DFT results

H-Si(110) with one Si-H bond on each topmost Si atom, one impact of a neutral 25 eV Ar atom, normal incidence, aim point 0.1 Å from the highest-lying Si, line–atom distances 0.91 Å (H, 1.2 Å above top) and 0.10 Å (Si, at top), 0 K slab
functional: r²SCAN molecular dynamics
remark: not checked against measurements; one trajectory, not a mean
broken-bond count in the slab among the atoms that remain, after relaxation: 7
new-bond count of the slab between retained atoms, after relaxing: 8